DFT results

Task: estimate the DFT (PBE) result for a sheet of MoReS2Se2 (remark: doubtful).
Answer: work function φ 4.72 eV

Q: What does DFT (PBE) give for tetragonal Li2PbSrH6 (P4/mmm, tetragonal)?
A: The E_form is -0.16 eV atom⁻¹.

Task: estimate the DFT-LDA result for orthorhombic ordered In0.5Al0.5N (Pna2_1, orthorhombic) (+2% uniaxial strain along [010]).
Answer: harmonic average of the effective mass of holes over crystal directions 0.507 m_e

Task: estimate the r2SCAN meta-GGA result for orthorhombic Ba2LaCu3O7 (LaBCO) (Pmmm, orthorhombic) (-1.5% biaxial strain in the (001) plane).
Answer: volume per atom 13.5 Å³/atom

Task: estimate the r²SCAN+rVV10 result for orthorhombic MoTeO6 (Pmn2_1, orthorhombic) (remark: doubtful: it includes the strain energy of another functional's geometry).
Answer: E_form -1.40 eV atom⁻¹

Q: What does HSE06@PBE give for orthorhombic ordered Ge0.25Si0.75O2 (Pmmm, orthorhombic) (+2.25% shear strain between [001] and [100])?
A: The theoretical bandgap energy is 5.97 eV.

Task: estimate the PBE+D3(BJ) result for MgI2 (R-3m) (+3% biaxial strain in the (0001) plane).
Answer: lattice strain perpendicular to the (0001) planes -1.719 %

Q: What does PBE+D3(BJ) give for trigonal ordered W0.5Mo0.5S2 (P-3m1, trigonal) (+0.5% biaxial strain in the (0001) plane)?
A: The volume per atom is 17.5 Å³/atom.